Formula  System  Functional  Remark  Initial-state Ga 1s binding-energy shift (relative to its element's mean in the defect-free film) [eV]  Initial-state Ga 1s binding-energy shift (relative to the same atom without the defect) [eV]
amorphous ternary oxide containing gallium and zinc in a mole ratio of 5 to 1  Ga atom (bonded to 5 O; 3.59 Å from the defect) at an O vacancy (charge 0; the missing O was bonded to 3 Ga; nearest metals Ga at 1.6 Å, Ga at 1.7 Å, Ga at 2.1 Å, Zn at 2.8 Å and Ga at 3.0 Å)  DFT-r2SCAN  not checked against measurements; a learned potential made the glass; with the core hole its sign may differ  -0.12  -0.07
amorphous ternary oxide containing indium and gallium in a mole ratio of 1 to 5  Ga atom (bonded to 5 O; 2.54 Å from the defect) at interstitial H (charge +1; as a hydroxyl; nearest metals Ga at 2.4 Å, Ga at 2.5 Å, Ga at 2.6 Å, Ga at 2.8 Å and Ga at 3.1 Å)  DFT-r2SCAN  not checked against measurements; a learned potential made the glass; includes a lasting rearrangement of the glass; without the cell's charged background, about 0.2 eV higher per unit of positive charge; with the core hole its sign may differ  -0.02  -0.05
amorphous Ga2O3  Ga atom (bonded to 4 O; 3.47 Å from the defect) at interstitial H (charge -1; as H on metal; nearest metals Ga at 1.6 Å, Ga at 1.9 Å, Ga at 2.9 Å, Ga at 3.0 Å and Ga at 3.4 Å)  DFT-r2SCAN  not checked against measurements; a learned potential made the glass; usually not the lowest form at this charge; includes a lasting rearrangement of the glass; without the cell's charged background, about 0.2 eV higher per unit of positive charge; with the core hole its sign may differ  0.08  -0.14
amorphous ternary oxide containing gallium and zinc in a mole ratio of 2 to 1  Ga atom (bonded to 4 O; 3.61 Å from the defect) at an O vacancy holding one H (charge -1; as H on metal; the missing O was bonded to 2 Ga and 1 Zn; nearest metals Ga at 1.7 Å, Zn at 2.0 Å, Ga at 2.5 Å, Zn at 3.0 Å and Ga at 3.1 Å)  DFT-r2SCAN  not checked against measurements; a learned potential made the glass; metals trap two of the electrons; without the cell's charged background, about 0.2 eV higher per unit of positive charge; with the core hole its sign may differ  0.21  -0.01
amorphous ternary oxide containing gallium and zinc in a mole ratio of 1 to 1  Ga atom (bonded to 4 O; to 5 O without the defect; 2.10 Å from the defect) at an O vacancy (charge +2; the missing O was bonded to 1 Ga and 3 Zn; nearest metals Ga at 2.1 Å, Zn at 2.7 Å, Zn at 2.8 Å, Zn at 2.9 Å and Ga at 3.2 Å)  DFT-r2SCAN  not checked against measurements; a learned potential made the glass; includes a lasting rearrangement of the glass; without the cell's charged background, about 0.2 eV higher per unit of positive charge; with the core hole its sign may differ  0.21  0.30
amorphous ternary oxide containing indium and gallium in a mole ratio of 1 to 2  Ga atom (bonded to 4 O; 3.03 Å from the defect) at interstitial H (charge -1; as a hydroxyl; nearest metals Ga at 2.5 Å, In at 2.7 Å, Ga at 2.8 Å, Ga at 3.0 Å and In at 3.1 Å)  DFT-r2SCAN  not checked against measurements; a learned potential made the glass; metals trap two of the electrons, and in HSE06 such forms are almost never as stable as charge +1; without the cell's charged background, about 0.2 eV higher per unit of positive charge; with the core hole its sign may differ  0.43  -0.07
non-crystalline InGaZnO4 formed by cooling at 3 kelvin per picosecond  Ga atom (bonded to 4 O; 3.27 Å from the defect) at an O vacancy with one H 4.4 Å away (charge +1; as H on metal; the missing O was bonded to 2 Ga and 1 Zn; the metals nearest to the vacant site are Ga at 1.8 Å, Ga at 2.0 Å, Zn at 2.7 Å, Zn at 2.9 Å and Zn at 3.2 Å)  DFT-r2SCAN  not checked against measurements; a learned potential made the glass; without the cell's charged background, about 0.2 eV higher per unit of positive charge; with the core hole its sign may differ  0.05  0.04